{"compound": "Co₃PO₈", "space_group": "R3̄m, no. 166", "system": "at 20 GPa", "method": "r2SCAN", "D(E) averaged from about 0.4 eV below to about 0.4 eV above EF [states/eV per atom]": 0.519, "spin polarization near the Fermi level [%]": -82.67, "maximum site-projected spin moment [μ_B]": 0.485}
{"compound": "Zn2SbTi3O8", "space_group": "R-3m", "system": "+2% biaxial strain in the (10-10) plane", "method": "GAM", "D(E) averaged from about 0.4 eV below to about 0.4 eV above EF [states/eV per atom]": 0.388}
{"compound": "Zr₂WReS₈", "space_group": "Pmm2, no. 25", "method": "r²SCAN-L", "D(E) averaged from about 0.4 eV below to about 0.4 eV above EF [states/eV per atom]": 0.390}
{"compound": "ZrTa₆C₇", "space_group": "C2/m, no. 12", "system": "+2% biaxial strain in the (001) plane", "method": "SCAN", "D(E) averaged from about 0.4 eV below to about 0.4 eV above EF [states/eV per atom]": 0.295}
{"compound": "LaInBi2", "space_group": "P6/mmm", "system": "on the lattice of LaGaBi2", "method": "BEEF-vdW", "remark": "doubtful", "D(E) averaged from about 0.4 eV below to about 0.4 eV above EF [states/eV per atom]": 0.278}
{"compound": "ordered Cu₂Sn₀.₅Ge₀.₅Te₃", "space_group": "Cm, no. 8", "system": "-1% uniaxial strain along [010]", "method": "PBEsol", "D(E) averaged from about 0.4 eV below to about 0.4 eV above EF [states/eV per atom]": 0.235, "energy relative to the unstrained structure [meV per atom]": 0.611, "σ (uniaxial, tension positive) [GPa]": -0.683}
{"compound": "Cu₃IrIn₈", "space_group": "Pm3̄m, no. 221", "system": "at 1.5 GPa", "method": "r²SCAN+SOC", "remark": "doubtful", "D(E) averaged from about 0.4 eV below to about 0.4 eV above EF [states/eV per atom]": 0.401}
{"compound": "V₁₀NbW", "space_group": "C2/m, no. 12", "system": "Immm order", "method": "HSE06", "D(E) averaged from about 0.4 eV below to about 0.4 eV above EF [states/eV per atom]": 1.161}
{"compound": "InSb", "space_group": "Pmna, no. 53", "system": "+3% uniaxial strain along [001]", "method": "optB86b-vdW", "D(E) averaged from about 0.4 eV below to about 0.4 eV above EF [states/eV per atom]": 0.554}
{"compound": "Ge3Sn8C", "space_group": "P3m1", "system": "-1.5% biaxial strain in the (0001) plane", "method": "AM05", "D(E) averaged from about 0.4 eV below to about 0.4 eV above EF [states/eV per atom]": 0.164}
{"compound": "UOsGa₅", "space_group": "P4/mmm, no. 123", "method": "r2SCAN", "D(E) averaged from about 0.4 eV below to about 0.4 eV above EF [states/eV per atom]": 0.592, "maximum site-projected spin moment [μ_B]": 2.181}
{"compound": "C₂₄H₁₂Cl₄N₄O₂S₈", "space_group": "P1̄, no. 2", "system": "at 1.5 GPa", "method": "HSE06+D3(BJ)", "D(E) averaged from about 0.4 eV below to about 0.4 eV above EF [states/eV per atom]": 0.057}
{"compound": "Ti₂Pt₃S₃Se₇", "space_group": "P3m1, no. 156", "system": "at 4 GPa", "method": "r²SCAN+D3(BJ)", "D(E) averaged from about 0.4 eV below to about 0.4 eV above EF [states/eV per atom]": 0.261}
{"compound": "W4Ge3Si5", "space_group": "Cm", "system": "+3.6% biaxial strain in the (010) plane, other dimensions held", "method": "r2SCAN", "D(E) averaged from about 0.4 eV below to about 0.4 eV above EF [states/eV per atom]": 0.176, "energy relative to the unstrained structure [meV per atom]": 57.30, "average of the two in-plane principal stresses (tension taken as positive) [GPa]": 16.57}
{"compound": "TaSiNi₁₂Ga₂", "space_group": "I4/mmm, no. 139", "method": "SG4", "D(E) averaged from about 0.4 eV below to about 0.4 eV above EF [states/eV per atom]": 0.764}
{"compound": "TaNbVWTe₈", "space_group": "Cm, no. 8", "system": "+4.5% biaxial strain in the (100) plane", "method": "optB88-vdW", "D(E) averaged from about 0.4 eV below to about 0.4 eV above EF [states/eV per atom]": 0.632, "spin polarization near the Fermi level [%]": -9.72, "maximum site-projected spin moment [μ_B]": 1.268}
{"compound": "HfTa2W8", "space_group": "C2/m", "system": "-0.75% uniaxial strain along [001]", "method": "HSE06", "D(E) averaged from about 0.4 eV below to about 0.4 eV above EF [states/eV per atom]": 0.431, "energy relative to the unstrained structure [meV per atom]": 0.887, "σ (uniaxial, tension positive) [GPa]": -2.211}
{"compound": "Ba₂SrScTi₂O₉", "space_group": "P3̄m1, no. 164", "method": "PBEsol", "D(E) averaged from about 0.4 eV below to about 0.4 eV above EF [states/eV per atom]": 0.503}
{"compound": "W₃ZrS₇Te", "space_group": "P3m1, no. 156", "method": "LDA", "remark": "doubtful: the average over energy may be far from the value at the Fermi level itself, and can even change the other way", "D(E) averaged from about 0.4 eV below to about 0.4 eV above EF [states/eV per atom]": 0.157}
{"compound": "Mn₃Pd₅", "space_group": "P4/mmm, no. 123", "system": "spins alternating (110) planes", "method": "r2SCAN", "D(E) averaged from about 0.4 eV below to about 0.4 eV above EF [states/eV per atom]": 0.317, "maximum site-projected spin moment [μ_B]": 4.098, "energy referenced to the solution from a ferromagnetic initial guess [meV per Mn atom]": -150.2, "expt.": "Mn3Pd5 (orthorhombic, Cmmm): ordered moment 3.4 μB (powder, for Mn, other of two inequivalent Mn sites, neutron diffraction)"}
{"compound": "FeCoNi₆B₄", "space_group": "Amm2, no. 38", "method": "PBEsol", "D(E) averaged from about 0.4 eV below to about 0.4 eV above EF [states/eV per atom]": 0.777, "spin polarization near the Fermi level [%]": -16.65, "maximum site-projected spin moment [μ_B]": 1.659}
{"compound": "Fe2TlTe3", "space_group": "Cmcm", "system": "spins up-up-down-down", "method": "AM05", "D(E) averaged from about 0.4 eV below to about 0.4 eV above EF [states/eV per atom]": 0.745, "maximum site-projected spin moment [μ_B]": 1.920, "total energy with respect to the ferromagnetically initialised state [meV per Fe atom]": -13.09}
{"compound": "Li2TaO3", "space_group": "C2/c", "method": "HSE06", "D(E) averaged from about 0.4 eV below to about 0.4 eV above EF [states/eV per atom]": 0.227}
{"compound": "ordered SnS₀.₂₅Se₁.₅Te₀.₂₅", "space_group": "P3m1, no. 156", "system": "+3% uniaxial strain along [11-20]", "method": "LDA", "D(E) averaged from about 0.4 eV below to about 0.4 eV above EF [states/eV per atom]": 0.172}